With r2SCAN, we obtain for Sr<sub>2</sub>AlRuO<sub>6</sub> (210) (space group Fm-3m, #225) a surface energy of 1.52 J/m2.
Calculations on CmFe3Si2 (space group P6/mmm) with r2SCAN yield a bulk modulus of 132 GPa.
With HSE06, we obtain for Mg3MoN4 (space group P-1) a calculated least direct gap of 2.52 eV.
Calculations on CuAl2SiTe6 (space group P2/m) with r2SCAN+rVV10 yield a magnetic moment of 0.00 μB/atom.